F6 Ga1 In1 Pb1 (P312) by PBEsol (remark: doubtful: two programs disagree under PBEsol) → refractive index at a wavelength of 193 nm 1.720
Ba1 Ge1 Ir1 O6 (P312), +2% biaxial strain in the (0001) plane, other dimensions held by rSCAN → average DOS within approximately ±0.2 eV of the Fermi level 0.174 states/eV per atom, spin polarization near EF 79.16 %, largest single-site spin moment (m_max) 1.528 Bohr magnetons
Ba2 Hf1 Nb1 O6 (Fm-3m), +1% biaxial strain in the (111) plane by PBEsol+DMFT → largest persistent d-electron local moment in the paramagnet 0.425 Bohr magnetons, maximum equal-time d-shell moment 1.480 Bohr magnetons, effective mass enhancement 1.463
Cd1 Pb3 S2 Se2 (R3m), -2.25% biaxial strain in the (11-20) plane by PET-OMAD-S (machine-learned potential) → cell volume per atom 24.9 A^3/atom
V2PdSi2 (P4/mbm), -1.5% biaxial strain in the (001) plane by r²SCAN → cell volume per atom 13.2 A^3/atom
Ag1 Au3 Cr2 Ni2 (Fmmm) by BEEF-vdW → net spin moment 1.05 Bohr magnetons per atom
LaCoSn4 (Cmcm), on the lattice of LaCoIn4 by WC → average DOS within approximately ±0.4 eV of the Fermi level 0.594 states/eV per atom
H6 Li3 Rh1 (C2/m) by MS2 → electron effective mass 1.00 m_0
LaNa3Se3 (R-3) by LDA (VWN) → hole conductivity effective mass (directional harmonic mean) 0.816 m_0
B2 Pb1 Te4 (I422) by MACE-MPA-0 (machine-learned potential) → cell volume per atom 28.7 A^3/atom
Sc4AgNi2Zn (R-3m) by r2SCAN+rVV10 → ΔHf -0.37 eV/atom
wurtzite-stannite Cu2CdGeS4 (Pmn21), -0.8% uniaxial strain along [001] by sX-LDA → calculated smallest valence-to-conduction band gap at the same k-point 1.831 eV; vs experiment: unstrained Cu2CdGeS4 (orthorhombic, Pmn21): band gap 2.05 eV
Bi1 F6 Tl1 (R-3) by HSE06 → calculated smallest valence-to-conduction band gap at the same k-point 3.012 eV, hole conductivity effective mass (directional harmonic mean) 3.168 m_0
Cu1 Ni1 P2 Sr2 (P-6m2) by HSE06 → cell volume per atom 20.3 A^3/atom
Fe1 Ni3 (I4/mmm) by r²SCAN → compression modulus 209 GPa
P1 Sb1 Si1 Zn1 (I2_12_12_1), on the lattice of ZnSiSbAs by r2SCAN0 → calculated smallest valence-to-conduction band gap at the same k-point 1.880 eV
Sn1 Ta1 Te6 Zr1 (Cm) by r2SCAN+rVV10 → average DOS within approximately ±0.2 eV of the Fermi level 0.262 states/eV per atom, Voigt–Reuss–Hill shear modulus 18.95 GPa, E_VRH 46.61 GPa, Voigt-Reuss-Hill Poisson ratio ν_VRH 0.230
Bi1 Sb3 Se1 Te5, isolated sheet, +4% uniaxial strain in its plane, at right angles to a shortest lattice vector, other dimensions held by r²SCAN → hole conductivity effective mass (directional harmonic mean) 0.408 m_0, elastic strain energy 7.692 meV atom⁻¹, 2D uniaxial stress σ (positive in tension) 1.690 N/m
Cl3 Na1 (R-3m), +0.5% uniaxial strain along [1-100] by PET-OMat-S (machine-learned potential) → cell volume per atom 30.7 A^3/atom
Nb4Mn3Fe (Pmmm), +0.8% biaxial strain in the (010) plane by PBEsol → a-axis length 3.056 Å, b 4.241 Å, cell parameter along the c axis 8.601 Å, ρ 8.823 g/cc, nearest-neighbor distance averaged over all atoms 2.614 Å, distance from manganese to the closest atom in its first coordination shell 2.614 Å
GdPd2Al3 (P6/mmm) by rVV10+U → average DOS within approximately ±0.2 eV of the Fermi level 0.436 states/eV per atom, spin polarization near EF -6.58 %, largest single-site spin moment (m_max) 6.904 Bohr magnetons
ordered Cd0.875Zn0.125S0.75Se0.25 (P3m1) by PBEsol → cell volume per atom 24.9 A^3/atom
C2H9N4S4P (Cc) by HSE06+D3(BJ) → calculated smallest valence-to-conduction band gap at the same k-point 3.976 eV, hole conductivity effective mass (directional harmonic mean) 2.195 m_0
Ag1 Ba1 O4 P1 (I-4) by PBEsol → Im(ñ) at 193 nm 0.696
NiRh3Co4 (P4mm), -1.5% uniaxial strain along [110] by PBEsol → a-axis length 2.578 Å, cell parameter along the c axis 13.99 Å, ρ 10.77 g/cc, nearest-neighbor distance averaged over all atoms 2.486 Å, distance from nickel to the closest atom in its first coordination shell 2.555 Å, longest Ni–X distance (X = first-shell neighbor) 2.581 Å
ordered Rb1.5K0.5ZnPb (Pm), -1.5% biaxial strain in the (001) plane by PBEsol → elastic strain energy 0.738 meV atom⁻¹, mean biaxial stress (tension positive) -0.180 GPa
Se1 Sn1 (P-6m2) by PET-OMat-S (machine-learned potential) → ΔHf -0.33 eV/atom; vs experiment: Se1 Sn1 (Pnma): formation enthalpy -88.6 kJ/mol
Ag2 Au1 Ca2 Ni7 (Pm) by optB86b-vdW (remark: doubtful: it includes the strain energy of another functional's geometry) → ΔHf -0.14 eV/atom
C2 P1 Se1 Zr4 (P-6m2), on the lattice of Ti4C2PSe by r2SCAN+SOC → average DOS within approximately ±0.2 eV of the Fermi level 0.321 states/eV per atom
vacancy-ordered double perovskite Cs2PtCl6 (Fm-3m), -0.8% uniaxial strain along [110] by WC → elastic strain energy 0.127 meV atom⁻¹, stress along the uniaxial loading direction (positive for tension) -0.188 GPa
ordered Ta0.25Nb0.75N (P2_1/m), at 6 GPa by r²SCAN (remark: doubtful: the cell's symmetry or starting geometry may have kept it from a lower structure) → cell volume per atom 10.6 A^3/atom
ordered Cd0.4Hg0.6Te (I-4m2) by Stillinger-Weber (force field) → C44 19.73 GPa, Voigt-Reuss-Hill Poisson ratio ν_VRH 0.328, polycrystalline P-wave velocity 2.993 km/s, shear sound speed (polycrystalline) 1.515 km/s, Debye temperature derived from elastic moduli 156.4 K